Calculated properties

## the gas-phase ligand exchange GeCl4 + Ga(CH3)3 → GeCl3CH3 + Ga(CH3)2Cl
ωB97M-V//ωB97X-D3(BJ) results
remark: not checked against measurements
activation enthalpy at 298 K (from separated reactants, singlet path): 73.8 kJ/mol

## metathesis reaction SiH$_2$F$_2$ + BH$_3$ → SiH$_3$F + BH$_2$F in the gas phase
r²SCAN-D4//ωB97X-D3(BJ) results
remark: not checked against measurements
activation enthalpy at 298 K (from separated reactants, singlet path): 34.6 kJ/mol

## protolytic elimination of HCl from WCl$_4$F + HF to form WCl$_3$F$_2$ in the gas phase
r²SCAN-D4//ωB97X-D3(BJ) results
remark: the same calculation in ωB97M-V missed its lab check on activation energies; strong spin-orbit coupling is left out
activation enthalpy at 298 K (from separated reactants, doublet path): -16.7 kJ/mol

## the gas-phase protolysis WBr5 + CH3CH(CH3)OH → W(CH3CH(CH3)O)Br4 + HBr
PW6B95-D3(BJ)//ωB97X-D3(BJ) results
remark: the same calculation in ωB97M-V missed its lab check on activation energies; strong spin-orbit coupling is left out
activation enthalpy at 298 K (from separated reactants, doublet path): -11.6 kJ/mol

## protolytic elimination of HCl from W(NH$_2$)$_3$Cl$_2$ + NH$_3$ to form W(NH$_2$)$_4$Cl in the gas phase
PBE0-D3(BJ)//ωB97X-D3(BJ) results
remark: the same calculation in ωB97M-V missed its lab check on activation energies; the saddle lies below the separated products; strong spin-orbit coupling is left out
activation enthalpy at 298 K (from separated reactants, doublet path): 16.2 kJ/mol

## metathesis reaction GeH$_2$Cl$_2$ + SiH$_4$ → GeH$_3$Cl + SiH$_3$Cl in the gas phase
ωB97M-V//ωB97X-D3(BJ) results
remark: not checked against measurements
activation enthalpy at 298 K (from separated reactants, singlet path): 159.8 kJ/mol

## the gas-phase silylation NiCp(NO) + SiH4 → Ni(SiH3)(NO) + CpH
PW6B95-D3(BJ)//ωB97X-D3(BJ) results
remark: not checked against measurements; the saddle lies below the separated products; spin-contaminated
activation enthalpy at 298 K (from separated reactants, singlet path): 161.8 kJ/mol

## oxidative addition MoBr$_4$(g) + H$_2$O(g) → MoH(OH)Br$_4$(g)
ωB97M-V//ωB97X-D3(BJ) results
remark: this method missed its lab check on activation energies
activation enthalpy at 298 K (from separated reactants, triplet path): 272.8 kJ/mol

## gas-phase abstraction Rh(EtCp)(chd) + CH3 → Rh(cyclo[C(CHCH3)CHCHCHCH])(chd) + CH4, chd: 1,3-cyclohexadiene
ωB97M-V//ωB97X-D3(BJ) results
remark: this method missed its lab check on activation energies
activation enthalpy at 298 K (from separated reactants, doublet path): 37.1 kJ/mol

## bimolecular gas-phase addition step HBr + WOCl$_4$ → W(OH)BrCl$_4$
r²SCAN-D4//ωB97X-D3(BJ) results
remark: not checked against measurements
activation enthalpy at 298 K (from separated reactants, singlet path): 67.0 kJ/mol

## metathesis reaction Si(CH$_3$)$_3$(OCH$_3$) + Al(CH$_3$)$_3$ → Si(CH$_3$)$_4$ + Al(CH$_3$O)(CH$_3$)$_2$ in the gas phase
r²SCAN-D4//ωB97X-D3(BJ) results
remark: not checked against measurements
activation enthalpy at 298 K (from separated reactants, singlet path): 41.6 kJ/mol

## gas-phase reaction CH2CHNCCH2 → CH2CNH + C2H2
optB88-vdW//PBE0-D3(BJ) results
remark: the same calculation in ωB97M-V missed its lab check on main-group barriers
activation enthalpy at 298 K (one step): 317.9 kJ/mol

## the gas-phase protolysis Ta(CH3)2Cl3 + HCl → Ta(CH3)Cl4 + CH4
ωB97M-V//ωB97X-D3(BJ) results
remark: this method missed its lab check on activation energies
activation enthalpy at 298 K (from separated reactants, singlet path): 31.6 kJ/mol

## gas-phase abstraction Mo(PhEt)2 + CH3 → Mo(cyclo[C(CHCH3)CHCHCHCHCH])(PhEt) + CH4, PhEt: ethylbenzene
ωB97M-V//ωB97X-D3(BJ) results
remark: this method missed its lab check on activation energies
activation enthalpy at 298 K (from separated reactants, doublet path): 42.2 kJ/mol

## gas-phase abstraction Rh(MeCp)(chd) + Cl → Rh(cyclo[CH2CHCHCHCHCH])(MeCp) + HCl, chd: 1,3-cyclohexadiene
r²SCAN-D4//ωB97X-D3(BJ) results
remark: the same calculation in ωB97M-V missed its lab check on activation energies; the saddle lies below the separated products
activation enthalpy at 298 K (from separated reactants, doublet path): -108.4 kJ/mol

## the gas-phase oxidative addition NbCp(CO)3 + SiH2Cl2 → Nb(SiH2Cl)CpCl(CO)3
PW6B95-D3(BJ)//ωB97X-D3(BJ) results
remark: the same calculation in ωB97M-V missed its lab check on activation energies; part of the path wasn't followed, so the barrier may be higher
activation enthalpy at 298 K (from separated reactants, singlet path): -32.3 kJ/mol

## protolytic elimination of HCl from Ti(CH$_3$)Cl$_3$ + H$_2$O$_2$ to form Ti(CH$_3$)(OOH)Cl$_2$ in the gas phase
PW6B95-D3(BJ)//ωB97X-D3(BJ) results
remark: the same calculation in ωB97M-V missed its lab check on activation energies
activation enthalpy at 298 K (from separated reactants, singlet path): 22.1 kJ/mol

## the gas-phase oxidative addition CoCl2 + CH3OH → CoH(CH3O)Cl2
r²SCAN-D4//ωB97X-D3(BJ) results
remark: the same calculation in ωB97M-V missed its lab check on activation energies
activation enthalpy at 298 K (from separated reactants, doublet path): 153.1 kJ/mol

## gas-phase reaction Ru(C2H5)Cp(CO)2 + SiH(OSiH3)3 → RuH(C2H5)(CO)2 + Si(OSiH3)3(cyclo[CHCHCHCHCH]), second reactant: a molecular model of a hydride; surface modeled: silica
PBE0-D3(BJ)//ωB97X-D3(BJ) results
remark: not checked against measurements
activation enthalpy at 298 K (from separated reactants, singlet path): 169.3 kJ/mol

## gas-phase oxidative addition IrCp(CO) + HBr → IrHCpBr(CO)
r²SCAN-D4//ωB97X-D3(BJ) results
remark: the same calculation in ωB97M-V missed its lab check on activation energies; strong spin-orbit coupling is left out
activation enthalpy at 298 K (from separated reactants, triplet path): -42.0 kJ/mol

## gas-phase protolysis SiCl(CH$_3$)$_2$(N(CH$_3$)$_2$) + HCl → SiCl$_2$(CH$_3$)(N(CH$_3$)$_2$) + CH$_4$
CCSD(T)//ωB97X-D3(BJ) results
remark: the same calculation in ωB97M-V missed its lab check on activation energies
activation enthalpy at 298 K (from separated reactants, singlet path): 162.6 kJ/mol

## protolytic elimination of CH$_4$ from In(CH$_3$)(NH$_2$)$_2$ + NH$_3$ to form In(NH$_2$)$_3$ in the gas phase
CCSD(T)//ωB97X-D3(BJ) results
remark: the same calculation in ωB97M-V missed its lab check on activation energies; its basis overbinds saddles with such heavy atoms, so the barrier is probably too low
activation enthalpy at 298 K (from separated reactants, singlet path): 100.9 kJ/mol

## metathesis reaction BCl$_2$CH$_3$ + Al(CH$_3$)$_3$ → BCl(CH$_3$)$_2$ + Al(CH$_3$)$_2$Cl in the gas phase
r²SCAN-D4//ωB97X-D3(BJ) results
remark: not checked against measurements
activation enthalpy at 298 K (from separated reactants, singlet path): -14.5 kJ/mol

## gas-phase reaction CoCp(CO) + Si(OOH)(OSiH3)3 → CoH(OOSi(OSiH3)3)Cp(CO), second reactant: a molecular model of a hydroperoxide; surface modeled: silica
PW6B95-D3(BJ)//ωB97X-D3(BJ) results
remark: not checked against measurements
activation enthalpy at 298 K (from separated reactants, triplet path): 80.2 kJ/mol